Computed values

reaction Rh(CH2CHCH2)(CO)2(g) + 1/2 H2(g) → Rh(s) + CH3CHCH2(g) + 2 CO(g) by ωB97M-V with measured sublimation enthalpies (remark: this method missed its lab check) -> ΔH_r at 298 K -0.48 eV
reaction Mo(N(CH3)2)4(g) + 2 NH3(g) → Mo(s) + 2 CH3NCH2(g) + 4 CH3NH2(g) by ωB97M(2) with measured sublimation enthalpies (remark: the same calculation in ωB97M-V missed its lab check) -> ΔH_r at 298 K 0.58 eV
reaction Ru(EtCp)2(g) + 1/3 CH3CH(CH3)OH(g) → Ru(s) + 1/3 CH3C(CH3)O(g) + 14/3 CH3CCH(g) by ωB97M-V with measured sublimation enthalpies (remark: this method missed its lab check) -> ΔH_r at 298 K 8.01 eV
the reaction Ir(C2H4)2(acac)(g) + 3 (CH3)2NNH2(g) → Ir(s) + 3 CH3NCH2(g) + 2 C2H4(g) + 3 HCN(g) + 2 CO(g) + 13/2 H2(g), acac: acetylacetonate by CCSD(T) with measured sublimation enthalpies -> ΔH_r at 298 K 5.36 eV